DFT results

crystal & symmetry & case & theory & hole mass (harmonic mean over directions) [m_e] & energy relative to the unstrained cell [meV/atom] & mean in-plane stress, positive in tension [GPa] \\
\hline
Ga5Al3Se8 & P3m1 & +2% biaxial strain in the (0001) plane & PBE+D3(BJ) & 0.253 & 6.556 & 2.076 \\